DFT results

Q: What does RPBE give for a perfect crystal of CsCl-type NiAl (pulled normal to (111) at 0 K with the lateral lattice held and no shear, in its smallest cell, which allows no slip) (remark: not checked against measurements)?
A: The theoretical tensile strength (peak normal stress) is 23.6 GPa.

Task: estimate the r²SCAN result for K2SrIn7 (Cmcm) (axes a < b < c).
Answer: a-axis lattice constant 5.058 Å, unit-cell edge length b 12.031 Å and lattice parameter c 19.856 Å

Task: estimate the transition-state theory on rev-vdW-DF2//r2SCAN+rVV10 result for the reaction NH2* → NH* + H* (decomposition of an adsorbed fragment; the group's H moves to a surface N atom that is three or more bonds from its site, and its N atom bonds to a surface Ga atom that is two bonds from its site) at two bonded surface atoms (Ga-NH2 and N-H) on otherwise bare GaN(10-10) (1.32 nm² cell) (remark: r2SCAN+rVV10 missed its lab check on barriers).
Answer: log10(k/s⁻¹) from an intermediate at 700 °C 6.0, log10(k/s⁻¹) from an intermediate at 900 °C 7.1 and log10(k/s⁻¹) from an intermediate at 1100 °C 8.0

Q: What does r2SCAN-D4//ωB97X-D3(BJ) give for the gas-phase dissociative electron attachment e⁻ + Al(NMe3) → Al⁻ + NMe3 (remark: not checked against measurements)?
A: The thermochemical onset at 0 K is 0.11 eV.

Q: What does ωB97M-V//ωB97X-D3(BJ) give for the gas-phase DEA pathway of SnCl3(OSiH3) with SnCl3⁻ as the ionic fragment and SiH3O as the neutral fragment (remark: not checked against measurements)?
A: The thermochemical onset at 0 K is -0.32 eV.

Task: estimate the transition-state theory on rev-vdW-DF2//r2SCAN+rVV10 result for tetrakis(tert-butoxo)hafnium adsorbed on a full inhibitor layer of bis(dimethylamino)dimethylsilane (bound by SiMe2(NMe2)2 + H* → SiC4H12N* + C2H7N; 2.1 per nm²), less one molecule per cell, on a-SiO2 (4.1 OH/nm²) (1.45 nm² cell) (remark: not checked against measurements; crowded by its periodic images; one patch of a glass that a learned potential made; the reference layer relaxed to a lower form; the slab has a lower form; with estimated vibrations).
Answer: common logarithm of k_des in s⁻¹ for the molecularly adsorbed species leaving intact at 150 °C 11.5

Task: estimate the HSE06 on r2SCAN geometries result for a Ga atom (bonded to 5 O; 3.30 Å from the defect) at an O vacancy (charge 0; the missing O was bonded to 2 In and 1 Ga; nearest metals In at 1.7 Å, In at 1.7 Å, Ga at 2.6 Å, Ga at 3.1 Å and Ga at 3.3 Å) in In-Ga-O in the amorphous phase (In:Ga at. ratio 2:1) (remark: such values missed their lab check; a learned potential made the glass; it may ionize in a larger cell).
Answer: gallium-71 quadrupolar coupling C_Q -24.5 MHz

Q: What does HSE give for interstitial Ti in 4H-SiC (P63mc) (4H polytype, charge 0, spin 1, about Cs symmetry, nucleus: Si with 4 C at 1.86 to 1.98 Å and 1 Ti at 2.45 Å, 2.45 Å from the atom with the most spin, mean of 2 alike) (remark: the ground state is unsure; the isotropic part lacks core polarization)?
A: The ²⁹Si Fermi contact term is 13.6 MHz and the axial spin-dipolar term b of the ²⁹Si A-tensor (A∥ = a_iso + 2b) is 0.82 MHz.

Task: estimate the r²SCAN result for an O atom (bonded to 1 In and 2 Zn; to 1 In, 2 Ga and 1 Zn without the defect; 2.73 Å from the defect) at an O vacancy (charge 0; the missing O was bonded to 2 In and 2 Zn; nearest metals In at 1.8 Å, In at 2.2 Å, Zn at 2.5 Å and Zn at 2.6 Å) in low-density amorphous InGaZnO4 (5.24 g/cm³) (remark: such values missed their lab check; a learned potential made the glass).
Answer: ¹⁷O quadrupolar coupling constant C_Q 4.48 MHz and quadrupole asymmetry parameter η 0.24

Q: What does transition-state theory on RPBE give for a single Mo adatom at a close-packed step of fcc Co(100) (remark: the same calculation in r2SCAN+rVV10 missed its lab check on barriers; the adatom is metastable, as it's lower once it enters or rearranges the surface)?
A: The hop frequency per pathway on the terrace at 25 °C is 1.4 s⁻¹, the hop frequency per pathway on the terrace at 100 °C is 400 s⁻¹, the hop frequency per pathway on the terrace at 250 °C is 250000 s⁻¹ and the hop frequency per pathway on the terrace at 400 °C is 8.7e+06 s⁻¹.

Task: estimate the r2SCAN on HSE06 geometries result for a N vacancy defect (Vac(N)) in β-silicon nitride (charge -2, spin 1/2, on the N site with 3 Si at a mean 1.74 Å, about Cs symmetry, nucleus: Si with 4 N at 1.71 to 1.75 Å, 5.19 Å from the atom with the most spin, mean of 2 alike).
Answer: N↑ − N↓ in the atom's Voronoi cell 0.016 electrons

Q: What does RPBE//rev-vdW-DF2 give for loss of a C atom from CCHCH(C)O* to the Ru(0001) surface, leaving CCHCHO* + C* (remark: not checked against measurements)?
A: The ΔE_rxn (species adsorbed separately) is -0.89 eV.

Q: What does r2SCAN+rVV10 give for an unsupported ZnO(110) film (NaCl structure, Fm-3m, 16 cation layers) (bare) (remark: not checked against measurements)?
A: The effective coordination number in cation layer 1 from the surface, averaged over both faces is 3.9, the effective coordination number in cation layer 2 from the surface, averaged over both faces is 5.8, the effective coordination number in cation layer 3 from the surface, averaged over both faces is 6.0, the effective coordination number in cation layer 4 from the surface, averaged over both faces is 6.0, the effective coordination number in cation layer 5 from the surface, averaged over both faces is 6.0 and the effective coordination number in cation layer 6 from the surface, averaged over both faces is 6.0.

Q: What does r2SCAN-D4//ωB97X-D3(BJ) give for the gas-phase dissociative electron attachment e⁻ + InMe(NHMe) → InMe⁻ + NHMe (remark: not checked against measurements)?
A: The thermochemical onset at 0 K is 1.02 eV.

Task: estimate the r²SCAN result for an O atom (bonded to 2 In and 1 Ga; 3.63 Å from the defect) at an O vacancy (charge +2; the missing O was bonded to 2 In and 1 Ga; nearest metals Ga at 1.9 Å, In at 2.2 Å, In at 2.2 Å, In at 3.4 Å and In at 3.8 Å) in amorphous In-Ga-Zn oxide (In:Ga:Zn = 3:1:1) (remark: not checked against measurements; a learned potential made the glass; includes a lasting rearrangement of the glass; without the cell's charged background, about 0.2 eV higher per unit of positive charge; with the core hole its sign may differ).
Answer: O 1s binding energy shift in the initial-state approximation, relative to the O mean in the pristine film 0.10 eV and initial-state ΔBE(O 1s) vs. the same atom without the defect 0.15 eV

Task: estimate the optB88-vdW//rev-vdW-DF2 result for the reaction BF3* → BF2* + F* on W(110) (remark: the same calculation in rev-vdW-DF2 missed its lab check).
Answer: forward activation barrier from the adsorbed reactant 0.29 eV and ETS − E(gas-phase reactant) -0.34 eV

Task: estimate the PBE0-D3(BJ) result for gaseous RuBr2 (remark: spin-orbit coupling is treated only roughly).
Answer: r(Ru-Br) between the central atom and the ligand 2.371 Å, IAO partial charge of the central Ru atom 0.87 e and central-atom Ru charge from Bader charge analysis 0.93 e

Task: estimate the optB88-vdW//r2SCAN+rVV10 result for tetrakis(tert-butoxo)hafnium adsorbed on a full inhibitor layer of pyridine (bound by pyridine → C5H4N* + ½ H2; 4.7 per nm²), less one molecule per cell, on clean (111) facet of Cu (1.48 nm² cell) (remark: not checked against measurements).
Answer: molecular ΔE_ads (negative for binding) -1.26 eV

Q: What does ωB97M-V//ωB97X-D3(BJ) give for the gas-phase dissociation InMe(OMe)⁺ → In(OMe)⁺ + CH3 (remark: not checked against measurements)?
A: The energy of dissociation at 0 K is 2.34 eV.

Q: What does LDA give for polar orthorhombic (Pca21) ZrO2 with Cr on 6.25% of the cation sites and compensating vacancies on 1.56% of the O sites (stress-free, one quasi-random Zr30Cr2O63 cell)?
A: The mean static dielectric constant at fixed strain is 24.4, the static dielectric tensor component ε11 at fixed strain, with 1 along the long axis a is 20.9, the strain-clamped static dielectric constant εbb is 26.0 and the static dielectric constant along the polar c axis at fixed strain is 26.3.

Task: estimate the r2SCAN+rVV10 result for an inhibitor layer of pyridine (bound by pyridine → C5H4N* + ½ H2) on clean (111) facet of Pt (1.67 nm² cell) (remark: this method missed its lab check on layers' densities and losses).
Answer: coverage-dependent reaction energy per added molecule (3.6 to 4.2 molecules per nm²) -1.02 eV and coverage-dependent reaction energy per added molecule (4.2 to 4.8 molecules per nm²) -0.31 eV

Task: estimate the RPBE//rev-vdW-DF2 result for the reaction C2H4* → 2 CH2* on Co/Si-terminated CoSi(100) (remark: not checked against measurements).
Answer: ΔE_rxn (species adsorbed separately) 0.70 eV

Q: What does r²SCAN give for H_O in a-InGaO (In:Ga = 1:5) (charge 0, with H bonded to Ga at 1.65 Å, Ga at 2.05 Å, and 2.52 Å from the nearest O) (remark: a learned potential made the glass)?
A: The Bader atomic charge of H is -0.47 e.

Task: estimate the HSE06+rVV10 on r2SCAN+rVV10 geometries result for single Pd atom on S-deficient freestanding monolayer 1T-ZrS2, with a closest pair of S atoms removed from the top and bottom surfaces (where it lands, in a periodic sheet of 46 atoms).
Answer: HOMO energy relative to the vacuum level on the atom's side -5.19 eV and absolute LUMO level on the vacuum scale, atom side -4.89 eV

Q: What does LDA give for polar orthorhombic (Pca21) ZrO2 with Er on 12.5% of the cation sites and compensating vacancies on 3.12% of the O sites (stress-free, one quasi-random Zr28Er4O62 cell) (remark: not checked against measurements; a more distorted form of the stress-free polar phase is lower)?
A: The VRH bulk modulus is 219 GPa and the GH is 90 GPa.

Task: estimate the RPBE on r2SCAN geometries result for dissolved Mo in ruthenium aluminide (Pm-3m) (rich limits set by the pure elements or spontaneous vacancies, ignoring other compounds) (remark: the same calculation in r2SCAN missed its lab check; this route is in doubt).
Answer: equilibrium Ea for Ru-vacancy-assisted diffusion from the ground-state site, Ru-rich 5.45 eV, equilibrium activation energy Q for diffusion via Al vacancies in the Ru-rich limit, measured from its lowest-energy site 5.97 eV, equilibrium activation energy Q for diffusion via Ru vacancies in the Al-rich limit, measured from its lowest-energy site 2.38 eV and equilibrium Ea for Al-vacancy-assisted diffusion from the ground-state site, Al-rich 7.97 eV

Q: What does rev-vdW-DF2 give for *CHNH2 → *CNH2 + *H on the Al/Rh-terminated RhAl(110) facet?
A: The carbon-hydrogen distance in the activated complex (bond being broken) is 1.45 Å, the ν_imag of the transition state (magnitude, slab frozen) is 627 cm^-1, the net Bader charge of the adsorbate at the transition state is -0.19 e and the zero-point energy contribution to the forward activation barrier is -0.16 eV.

Q: What does scalar-relativistic r2SCAN give for the isolated neutral Ti–Te diatomic system (lowest electronic state found, relative to the separate atoms) (remark: not checked against measurements)?
A: The E_int at R = 0.6 Å is 1060.9 eV, the E_int at R = 0.7 Å is 620.9 eV, the E_int at R = 0.8 Å is 389.5 eV and the E_int at R = 0.9 Å is 257.2 eV.

Task: estimate the rev-vdW-DF2 result for H2 adsorbed on Mo(110) precovered with 2.7 N(CH3)2 per nm² (1.12 nm² cell) (remark: this method missed its lab check on clean surfaces; an adsorbed state may be short-lived).
Answer: adsorption energy E_ads (negative = bound) -0.40 eV

Q: What does rev-vdW-DF2 give for the reaction Al(acac)I* → AlI* + acac* on Al/Ir-terminated IrAl(110) (acac: acetylacetonate) (remark: this method missed its lab check; DFT didn't follow the whole path)?
A: The forward activation barrier from the adsorbed reactant is 1.41 eV.

Task: estimate the harmonic transition-state theory on r2SCAN+rVV10//rev-vdW-DF2 result for cyclo[CH(CH2CH3)CH2CH2CH2CH2]_ads → cyclo[C(CH2CH3)CH2CH2CH2CH2]_ads + H_ads at the rhodium (111) surface (remark: the same calculation in rev-vdW-DF2 missed its lab check on barriers; the slab's lower magnetic state isn't used).
Answer: log10 k_fwd (s⁻¹) at 200 °C 5.3, log10 k_fwd (s⁻¹) at 300 °C 6.5, log10 k_fwd (s⁻¹) at 400 °C 7.4, lg(k_rev/s⁻¹) at 300 °C, site-normalised, unit coverages 6.5 and log10 of the reaction probability per gas-surface collision at 300 °C -0.5

Q: What does HSE give for interstitial H next to interstitial O in diamond cubic Si (Fd-3m) (charge 0, spin 1/2, about Cs symmetry, nucleus: Si with 4 Si at 2.34 to 2.36 Å, 5.67 Å from the atom with the most spin) (remark: this charge is never the stable one; probably depends on the cell's size; the isotropic part lacks core polarization)?
A: The ²⁹Si Fermi contact term is -23.4 MHz and the axial spin-dipolar term b of the ²⁹Si A-tensor (A∥ = a_iso + 2b) is -0.46 MHz.